Calculated properties

According to r²SCAN, La2Ir (space group Pnma) has a resistivity times mean free path along worst axis of 32.7 ×10⁻¹⁶ Ω m².

According to r²SCAN, Mg4RhPdGe2 (space group P-6m2) has a resistivity times mean free path along worst axis of 503 ×10⁻¹⁶ Ω m².

At the r²SCAN level, MgTi2Ni2 (space group P4/mbm) shows a resistivity times mean free path along worst axis of 24.5 ×10⁻¹⁶ Ω m².

According to r²SCAN, La2Rh7P4 (space group Pmn21) has a resistivity times mean free path along worst axis of 82.2 ×10⁻¹⁶ Ω m².

At the r²SCAN level, La6Ru2RhAu (space group R3) shows a resistivity times mean free path along worst axis of 37.8 ×10⁻¹⁶ Ω m².

According to r²SCAN, MnSn2 (space group I4/mcm) has a resistivity times mean free path along worst axis of 39.9 ×10⁻¹⁶ Ω m².

According to r²SCAN, Y2Rh5AlB2 (space group P4/mbm) has a resistivity times mean free path along worst axis of 37.1 ×10⁻¹⁶ Ω m².

According to r²SCAN, Hf3Zn4Al2 (space group C2/m) has a resistivity times mean free path along worst axis of 23.2 ×10⁻¹⁶ Ω m².

According to r²SCAN, Sc2AgAl (space group P4/mmm) has a resistivity times mean free path along worst axis of 17.8 ×10⁻¹⁶ Ω m².

According to r²SCAN, CeRh3B2 (space group P6/mmm) has a resistivity times mean free path along worst axis of 28.5 ×10⁻¹⁶ Ω m² and a spin polarisation of current of -11 %.

According to r²SCAN, Au3GaSn (space group C2/m) has a resistivity times mean free path along worst axis of 16.5 ×10⁻¹⁶ Ω m².

According to r²SCAN, YCuAu4Zn2 (space group R-3m) has a resistivity times mean free path along worst axis of 20.9 ×10⁻¹⁶ Ω m².

According to r²SCAN+rVV10, BaMg6Bi4 (space group I4/mmm) has a resistivity times mean free path along worst axis of 30.4 ×10⁻¹⁶ Ω m².

At the r²SCAN level, Y7Ir2Se2 (space group Imm2) shows a resistivity times mean free path along worst axis of 101 ×10⁻¹⁶ Ω m².

According to r²SCAN, Cr5Sb4 (space group I4/m) has a resistivity times mean free path along worst axis of 127 ×10⁻¹⁶ Ω m².

According to r²SCAN, Ta4NiGa (space group I422) has a resistivity times mean free path along worst axis of 14.2 ×10⁻¹⁶ Ω m².